{"compound": "(110)-oriented rock-salt BaTe surface", "system": "14.7 Å film", "method": "GGA-PBEsol", "surface energy [J/m2]": 0.56}
{"compound": "BiSbNi2", "space_group": "#187", "method": "GGA-PBEsol", "density [g/cm³]": 10.42, "mean distance to the nearest neighbour [Å]": 2.566, "mean distance from Bi to its 6 nearest neighbours [Å]": 2.667, "mean distance from Sb to its 6 nearest neighbours [Å]": 2.622}
{"compound": "Ta2C", "system": "(10-10) film, about 8 Å thick, with Nb for the outermost Ta", "method": "RPBE", "work function [eV]": 3.12}
{"compound": "Zr5AgSb3", "space_group": "P63/mcm", "system": "Hf substituting for Zr (14-fold site), 10% Hf", "method": "MS2", "density of states within about 0.4 eV of the Fermi level [states/eV per atom]": 0.625}
{"compound": "ScNbN2Br2", "space_group": "#25", "system": "freestanding sheet, 1 layer", "method": "LDA", "mean electron mass [m_e]": 0.16}
{"compound": "PdAs2", "space_group": "Pa-3", "system": "Pt substituting for Pd, 1 in 8", "method": "GGA-PBEsol", "density of states within about 0.4 eV of the Fermi level [states/eV per atom]": 0.219}
{"compound": "Mg2SnSiN4", "space_group": "I-4", "system": "neutral Mg-on-Si antisite, 32-atom cell", "method": "GGA-PBEsol", "net spin moment of the cell [μB]": 1.999, "largest spin moment on one atom [μB]": 0.236}
{"compound": "ordered Hf0.25Ti0.75O2", "space_group": "#10", "system": "N_O defect (site 1 of 4), 12.5% N", "method": "HSE", "calculated gap between filled and empty levels [eV]": 1.380, "net spin moment of the cell [μB]": 1, "largest spin moment on one atom [μB]": 0.550}
{"compound": "(100)-oriented matlockite-type BaFCl surface", "system": "4.4 Å film", "method": "GGA-PBE", "calculated band gap [eV]": 5.56}
{"compound": "ordered ZnSe0.5S0.5", "space_group": "#156", "system": "Al_Zn defect (next to 3 S and 1 Se), 1 in 16", "method": "r²SCAN", "lattice constant a [Å]": 3.925, "lattice constant c [Å]": 12.82, "mean distance from the doped site to its 4 nearest neighbours [Å]": 2.349, "change in volume per atom [%]": 1.119}
{"compound": "PtNiSi2", "space_group": "Pmn21", "system": "(100) surface, 3.5 Å film", "method": "GGA-PBEsol", "density of states within about 0.2 eV of the Fermi level [states/eV per atom]": 0.554}
{"compound": "(100)-oriented Cd2ZnS2Se surface", "space_group": "#119", "system": "6.1 Å film", "method": "PBE0@PBE", "ionization energy [eV]": 6.62}
{"compound": "ordered Ge0.5Sn0.5O2", "space_group": "#5", "method": "GGA-PBEsol", "mean distance from Sn to its 4 nearest neighbours [Å]": 1.950}
{"compound": "ZrSn3Se8", "space_group": "P-3m1", "system": "sheet, 1 layer", "method": "LDA", "remark": "doubtful: it includes the strain energy of another functional's geometry", "energy of formation [eV/atom]": -0.48}
{"compound": "GaAlAsSb", "space_group": "#156", "method": "LAK", "remark": "doubtful: it includes the strain energy of another functional's geometry", "energy of formation [eV/atom]": -0.35}
{"compound": "8H-ZnS", "space_group": "#186", "system": "V_Zn (q = 0) defect (site 3 of 4), 48-atom cell", "method": "GGA-PBEsol", "mean outward shift of the defect site's first shell of neighbours [Å]": -0.093, "largest shift of a host atom [Å]": 0.126}